Computed values

r²SCAN+rVV10 run on RbTlPSe4 [P21/m] finished: electronic density of states at the Fermi level N(E_F) = 0.56 per eV per atom
DFT-r2SCAN run on SrPdIn3 [I4mm] finished: ε″ (interband, 3 eV) = 11, ε″ (interband, 5 eV) = 4.4
r²SCAN+rVV10 run on Na3VSe4 [P-43m] finished: convex hull distance ΔE_hull = 101 meV/atom, crystal binding energy relative to isolated atoms = 3.37 eV atom⁻¹, density ρ = 2.11 g/cm^3
DFT-HSE06 run on Tb4OsBr4 [C2/c] (remark: 4f levels left out) finished: computed energy band gap = 1.22 eV